## Bi3ScO6 in R-3
r²SCAN results
bulk elastic modulus: 74 GPa

## Fe2Co3Si in P-3m1
r²SCAN results
max. atomic moment: 3.14 μ_B
saturation magnetisation μ_0M_s: 1.88 T
magnitude of the spin polarisation of the Fermi-level density of states: 23 %
energetic preference for ferromagnetism over the lowest-lying alternative ordering: 114 meV per magnetic atom

## Cu3PSe3S in #8
r²SCAN results
bulk elastic modulus: 76 GPa

## Ag2CdSnTe2Se2 in P1
r²SCAN results
net magnetic moment μ: 0.00 μ_B/atom

## P4S6 in P21/m
r²SCAN+rVV10 results
volume per atom: 23.5 Å³ per atom

## clinopyroxene MgGeO3 in C2/c
r²SCAN (on a learned potential's structures, which DFT didn't relax again where its forces were small, with any size correction from that potential's own relaxations) results
interstitial Cu migration barrier along the lowest-energy path: 1.342 eV

## ScO (scandium monoxide) in #59
PBEsol results
net magnetic moment μ: 0.00 μ_B/atom

## Hf5Ga2C3 (0001) in #166
r²SCAN results
F adsorption energy (r2SCAN): -3.314 eV

## HgCd3Zn8Te12 in P1
HSEsol results
computed band gap: 1.77 eV

## Ca2Bi in #139
r²SCAN results
D_calc: 4.84 g/cm^3
energy relative to the most stable decomposition products: -6 meV atom⁻¹
cohesive energy per atom: 3.08 eV per atom

## InB3O6 in #186
HSE06 results
computed direct gap E_g^dir: 6.31 eV

## Bi4GeSe7 in #164, H_i
the study of a defect (r²SCAN+rVV10, against HSE06's band edges) results
defect formation enthalpy at mid-gap E_F under the growth conditions most favourable to the defect: 1.22 eV

## Y26S27 in #225, spin polarisation off
r²SCAN+rVV10 results
volume per atom: 21.3 Å³ per atom

## Zr2Fe3Ge in #194
r²SCAN results
volume per atom: 15.1 Å³ per atom

## CuSbS in #62
the study of doping limits (r²SCAN+rVV10, against HSE06's band edges) results
n-type Fermi-level limit below E_C: -0.07 eV
lowest Fermi level attainable by p-type doping, referenced to the VBM: -0.88 eV
min(n-type doping limit below CBM, p-type doping limit above VBM): -0.88 eV

## Zr4MoZn3 in #123
r²SCAN results
net magnetic moment μ: 0.00 μ_B/atom